Computed values

With DFT-LDA, we obtain for a (110)-oriented film of FeCo5Al4 (thickness ≈ 8 Å, Sn substituted for the outermost Al) a net spin moment of 0.5 μB/atom.